Compound	Symmetry	Theory	Result
Sr₃Pd₂Zn	Pnma	r2SCAN	plasma frequency 1.96 eV; root mean square (RMS) electron velocity on the Fermi surface 2.92 ×10⁵ m/s; ρ_0λ product 40.7 ×10⁻¹⁶ Ω m²; plasma frequency along the direction where it is lowest 1.93 eV; highest plasma frequency ω_p in any direction 2.02 eV; ρλ product along the best axis 40.2 ×10⁻¹⁶ Ω m²
ZrIr₂Zn	P4/mmm	r2SCAN	plasma frequency 4.03 eV; root mean square (RMS) electron velocity on the Fermi surface 6.65 ×10⁵ m/s; ρ_0λ product 21.7 ×10⁻¹⁶ Ω m²; plasma frequency along the direction where it is lowest 3.82 eV; highest plasma frequency ω_p in any direction 4.43 eV; ρλ product along the best axis 17.4 ×10⁻¹⁶ Ω m²
Cu7Al	Fm-3m	r2SCAN	plasma frequency 7.90 eV; root mean square (RMS) electron velocity on the Fermi surface 10.0 ×10⁵ m/s; ρ_0λ product 8.20 ×10⁻¹⁶ Ω m²
half-Heusler LiAuSb	-	r2SCAN	plasma frequency 6.21 eV; root mean square (RMS) electron velocity on the Fermi surface 8.90 ×10⁵ m/s; ρ_0λ product 11.7 ×10⁻¹⁶ Ω m²
BaRhZn₃	C2/m	r2SCAN	plasma frequency 3.38 eV; root mean square (RMS) electron velocity on the Fermi surface 4.28 ×10⁵ m/s; ρ_0λ product 20.6 ×10⁻¹⁶ Ω m²; plasma frequency along the direction where it is lowest 2.25 eV; highest plasma frequency ω_p in any direction 4.24 eV; ρλ product along the best axis 15.0 ×10⁻¹⁶ Ω m²
Zr₄Zn₃In	P4/mmm	r2SCAN	plasma frequency 2.79 eV; root mean square (RMS) electron velocity on the Fermi surface 3.57 ×10⁵ m/s; ρ_0λ product 23.7 ×10⁻¹⁶ Ω m²; plasma frequency along the direction where it is lowest 1.63 eV; highest plasma frequency ω_p in any direction 3.22 eV; ρλ product along the best axis 17.6 ×10⁻¹⁶ Ω m²
Ti2MoAu	P4/mmm	r2SCAN	plasma frequency 4.36 eV; root mean square (RMS) electron velocity on the Fermi surface 3.84 ×10⁵ m/s; ρ_0λ product 10.7 ×10⁻¹⁶ Ω m²; plasma frequency along the direction where it is lowest 4.02 eV; highest plasma frequency ω_p in any direction 4.52 eV; ρλ product along the best axis 10.1 ×10⁻¹⁶ Ω m²
Sr₂Rh₄InBi₃	P4̄m2	r2SCAN	plasma frequency 3.62 eV; root mean square (RMS) electron velocity on the Fermi surface 4.28 ×10⁵ m/s; ρ_0λ product 16.9 ×10⁻¹⁶ Ω m²; plasma frequency along the direction where it is lowest 2.99 eV; highest plasma frequency ω_p in any direction 3.90 eV; ρλ product along the best axis 14.1 ×10⁻¹⁶ Ω m²
ScNiSn₃	Cmmm	r2SCAN	plasma frequency 3.52 eV; root mean square (RMS) electron velocity on the Fermi surface 5.76 ×10⁵ m/s; ρ_0λ product 24.8 ×10⁻¹⁶ Ω m²; plasma frequency along the direction where it is lowest 1.83 eV; highest plasma frequency ω_p in any direction 4.13 eV; ρλ product along the best axis 17.9 ×10⁻¹⁶ Ω m²
ZrPtAl	P6̄2m	r2SCAN	plasma frequency 3.26 eV; root mean square (RMS) electron velocity on the Fermi surface 3.41 ×10⁵ m/s; ρ_0λ product 17.2 ×10⁻¹⁶ Ω m²; plasma frequency along the direction where it is lowest 2.45 eV; highest plasma frequency ω_p in any direction 4.46 eV; ρλ product along the best axis 9.48 ×10⁻¹⁶ Ω m²
Ca₃Pd₂Sb₂	Pbcm	r2SCAN	plasma frequency 0.87 eV; root mean square (RMS) electron velocity on the Fermi surface 2.00 ×10⁵ m/s; ρ_0λ product 140 ×10⁻¹⁶ Ω m²; plasma frequency along the direction where it is lowest 0.72 eV; highest plasma frequency ω_p in any direction 1.04 eV; ρλ product along the best axis 106 ×10⁻¹⁶ Ω m²
Mo2CoPt	Pmm2	r2SCAN	plasma frequency 4.28 eV; root mean square (RMS) electron velocity on the Fermi surface 4.64 ×10⁵ m/s; ρ_0λ product 13.1 ×10⁻¹⁶ Ω m²; plasma frequency along the direction where it is lowest 3.79 eV; highest plasma frequency ω_p in any direction 4.77 eV; ρλ product along the best axis 11.1 ×10⁻¹⁶ Ω m²